{"compound": "Ac2TiN3H", "space_group": "Immm", "method": "r2SCAN", "mean atoms-in-molecules (AIM) charge on Ac [e]": 1.99, "mean atoms-in-molecules (AIM) charge on Ti [e]": 1.96, "mean atoms-in-molecules (AIM) charge on N [e]": -1.77, "mean atoms-in-molecules (AIM) charge on H [e]": -0.64}
{"compound": "calcium tin boride (CaSnB12)", "space_group": "No. 225", "method": "r2SCAN", "B–B nearest-neighbor distance [Å]": 1.69, "dNN(Ca–B) [Å]": 3.06, "dNN(Sn–B) [Å]": 3.06}
{"compound": "Ti3NiZn2 intermetallic", "space_group": "No. 123", "method": "r2SCAN", "magnitude of the Zn quadrupole coupling constant [MHz]": 1.73, "Zn NQR frequency ν_NQR (highest line) [MHz]": 0.519}
{"compound": "Fr2NaMoCl6", "space_group": "Fm-3m", "method": "r2SCAN+U+rVV10", "maximum spin moment within an atomic sphere [Bohr magnetons]": 2.15}
{"compound": "C10H13ClN2O3S", "space_group": "No. 4", "method": "r2SCAN+rVV10", "magnitude of the Cl quadrupole coupling constant [MHz]": 68.7, "Cl NQR frequency ν_NQR (highest line) [MHz]": 34.4}
{"compound": "vanadium sulfide (V7S8)", "space_group": "No. 2", "method": "r2SCAN", "ratio of bulk modulus to shear modulus": 1.43, "speed of sound (longitudinal) [km s⁻¹]": 6.56, "shear sound velocity [km s⁻¹]": 3.94, "average sound velocity [km s⁻¹]": 4.36, "Debye characteristic temperature [K]": 513, "minimum lattice thermal conductivity κ_min [W/m-K]": 1.3}
{"compound": "C8H12N2S2Zn2", "space_group": "No. 36", "method": "r2SCAN+rVV10", "VB1–VB2 splitting [eV]": 0.00}
{"compound": "Rh2AuGa2 intermetallic", "space_group": "No. 127", "method": "r2SCAN", "N(EF) with SOC [per eV per atom]": 0.42}
{"compound": "Y2Rh4Ge3Sb", "space_group": "No. 115", "method": "r2SCAN", "L*": 75, "a*": 3, "color parameter b*": 8, "colour coordinate C* (CIELAB)": 8}
{"compound": "DyErSe2Br2", "space_group": "No. 25", "method": "r2SCAN+rVV10", "dNN(Er–Br) [Å]": 2.78, "dNN(Dy–Br) [Å]": 2.80, "dNN(Dy–Se) [Å]": 2.81, "dNN(Er–Se) [Å]": 2.81}
{"compound": "Sc3TaCo4 intermetallic", "space_group": "No. 47", "method": "r2SCAN", "main component Vzz of the EFG tensor at Ta [×10²¹ V/m²]": -8.57, "electric field gradient asymmetry η at the tantalum nucleus": 0.97, "magnitude of the Ta quadrupole coupling constant [MHz]": 657, "Ta NQR frequency ν_NQR (highest line) [MHz]": 126}
{"compound": "TiVGeN", "space_group": "No. 164", "method": "r2SCAN", "remark": "With all its spins parallel, the crystal lies 9.7 meV per spin above this order in r2SCAN, which is far less than in the model. So its spins don't follow the model, and none of these values can be relied on", "Néel temperature [K]": 192, "mean-field transition temperature TMF [K]": 374, "θCW [K]": -399, "energy span of the magnon dispersion [meV]": 220, "maximum magnon propagation speed [km s⁻¹]": 59}